When a Cl atom (in Cl2HSi; bonded to Si; one of 2 alike) of reacted SiHCl3 (split into Cl2H2OSi (with OH from the slab, with no bond to the surface) and Cl (on Si)) on Si(100)-(2×1), with one OH and one H on each dimer, and every OH on the same side of the row (coverage 0.85 per nm²) is calculated with PBEsol ΔSCF on r2SCAN+rVV10 geometries (remark: not checked against measurements; other products may be lower), the core-level Cl 2p3/2 binding-energy shift (relative to Cl bonded to Si in gaseous SiHCl3) is -1.99 eV. We ran r2SCAN ΔSCF on r2SCAN+rVV10 geometries on a Cl atom (bonded to Si of the surface) of reacted SiH3Cl (split into SiH3 (on Ni and Si) and Cl (on Si)) on bare (010) surface of NiSi (space group Pnma, b < a and b < c) (coverage 0.89 per nm²) (remark: not checked against measurements; the thin slab distorts; the surface is metastable, as it has a lower form; other products may be lower) and found that its core-level Cl 2p3/2 binding-energy shift (relative to Cl bonded to Si in gaseous SiH3Cl, after adding the adsorbate-free surface's work function) is -2.78 eV, its initial-state part of the Cl 2p3/2 shift (relative to Cl bonded to Si in gaseous SiH3Cl, after adding the adsorbate-free surface's work function) is 0.19 eV and its final-state (screening) part of the Cl 2p3/2 shift (relative to Cl bonded to Si in gaseous SiH3Cl, after adding the adsorbate-free surface's work function) is -2.97 eV.